DFT results

crystal; space group; system; functional; remark; result
Al1 In2 N3; P63mc, #186; -; r²SCAN; -; "lattice constant a 3.389 Å; lattice constant c 16.68 Å"
fluorite plutonium(IV) oxide; -; substitutional N on the O site, substituted fraction x = 1/16; HSE06; -; "net spin moment of the cell 31 μB; largest spin moment on one atom 3.632 μB"
Cl6 Mn1 Rh1; C2, #5; isolated sheet, 2 layers thick; HSE06; -; largest spin moment on one atom 3.754 μB
Mg3ZnSn2O8; Imm2; neutral Sn vacancy, 28-atom cell, from the pure elements; HSE06; doubtful: it includes the strain energy of another functional's geometry; formation energy 11.26 eV
Ag1 Pt6 Sn1; P4/mmm, #123; substitutional Li on the Ag site, substituted fraction x = 1/4; LDA; doubtful: it includes the strain energy of another functional's geometry; substitution energy -1.75 eV
Fe2 Pd8 Pt1; C2/m, #12; -; LDA+SOC; -; "density of states within about 0.4 eV of the Fermi level 1.073 states/eV per atom; largest spin moment on one atom 3.138 μB; largest orbital moment on one atom, in size 0.089 μB"
SrLaTi2O6; Pmn21; N substituting for O (site 3 of 4), 1 in 24; PBEsol; -; density of states within about 0.4 eV of the Fermi level 0.248 states/eV per atom
Ag2 Ba1 S3 Se1 Si1; Cm, #8; -; BLYP; -; "computed widest gap near the Fermi level 0.804 eV; computed gap between filled and empty levels 0.804 eV"
Nb3 O6 Zr1; R-3, #148; substitutional Sc on the Zr site, substituted fraction x = 1/4; MS0; -; "net spin moment of the cell 0.999 μB; largest spin moment on one atom 0.183 μB"
(101) Au4 Cu5 Pt1 surface; P4/mmm, #123; film thickness 11.0 Å; HSE06; doubtful: it includes the strain energy of another functional's geometry; surface energy 1.33 J/m²
(110) Al1 Ir1 Li1 Nb1 surface; F-43m, #216; film thickness 10.8 Å; rev-vdW-DF2; doubtful: it includes the strain energy of another functional's geometry; surface energy 2.37 J/m²
Cu1 Ni1 O2; -; (100) slab, ~7 Å thick, indexed on the ordered crystal's axes; r²SCAN; doubtful; work function 4.68 eV
Al5 Ga1 Sb6; R3, #146; substitutional Cd on the Ga site, substituted fraction x = 1/4; LDA; -; "computed widest gap near the Fermi level 0.785 eV; computed gap between filled and empty levels 0.000 eV"
(0001) Al2 Ge2 Yb1 surface; P-3m1, #164; film thickness 13.5 Å; HSE06; -; work function 4.33 eV
BaSiF6; Fm-3m; (110) surface, 15.1 Å film; HSE06; -; surface energy 0.50 J/m²
Mo3 Re1 S6 Te2; Pmm2, #25; neutral Te self-interstitial, supercell of 24 atoms; rVV10; -; density of states within about 0.4 eV of the Fermi level 0.233 states/eV per atom
Sr2CaAg2Al7; C2/m; -; mBEEF; -; density of states within about 0.4 eV of the Fermi level 0.378 states/eV per atom
Li1 Rb1 Se2 Zn1; I-4m2, #119; neutral Zn vacancy, 25-atom supercell, elemental reference states; PBEsol; doubtful; formation energy 3.29 eV
Nb2MoAlC2; P3m1; -; HSE06; -; density of states within about 0.4 eV of the Fermi level 0.372 states/eV per atom
TaNbWVS8; Pmm2; -; LDA; -; "density of states within about 0.4 eV of the Fermi level 0.609 states/eV per atom; largest spin moment on one atom 0.000 μB"
Au1 K3 Sn4; Pmmn, #59; -; r²SCAN; -; "lattice constant a 7.016 Å; lattice constant b 12.60 Å; lattice constant c 6.582 Å"
Al1 Ga4 In1 P6; C2, #5; substitutional Sn on the In site, substituted fraction x = 1/4; PBEsol; doubtful; substitution energy 1.14 eV
Pd1 Sc1 Sn1; P-62c, #190; neutral Sc antisite on the Pd site (10-fold site), supercell of 36 atoms; PBEsol; -; density of states within about 0.4 eV of the Fermi level 0.516 states/eV per atom
Ge1 Sb1 V1; -; (100) slab, ~7 Å thick, indexed on the ordered crystal's axes; PBEsol; -; work function 4.47 eV
Rb2AcLaS4; P2/m; Cl substituting for S (next to 2 Ac, 1 La and 3 Rb), 1 in 16; r²SCAN; -; substitution energy 0.61 eV
N3 Zr4; I4/mmm, #139; -; r²SCAN; -; volume 13.9 Å³ per atom
(10-10) Ba1 In1 Rh2 surface; P63/mmc, #194; film thickness 4.0 Å; HISS; doubtful: it includes the strain energy of another functional's geometry; surface energy 1.17 J/m²
Ti8Zn; I4/mmm; (110) surface, 12.2 Å film; r²SCAN; -; surface energy 2.08 J/m²
Ca4Ag2AuBi; R-3m; -; r²SCAN; -; "density 6.232 g/cm³; mean distance to the nearest neighbour 3.136 Å; lattice constant a 5.193 Å; lattice constant c 26.76 Å; mean distance from Ag to its 8 nearest neighbours 3.229 Å; mean distance from Au to its 8 nearest neighbours 3.176 Å"
(110) Al2 Nb1 Ni1 surface; P4/mmm, #123; film thickness 10.1 Å; BLYP; -; work function 3.96 eV
Ag1 Se3 Sr1 Y1; C2/m, #12; neutral Se antisite on the Ag site, supercell of 36 atoms; r2SCAN+D3(BJ); -; "net spin moment of the cell 1 μB; largest spin moment on one atom 0.241 μB"
MgCd3Se4; P-43m; Sb substituting for Se, 1 in 16; r2SCAN+D4+SOC; doubtful: it includes the strain energy of another functional's geometry; substitution energy 2.84 eV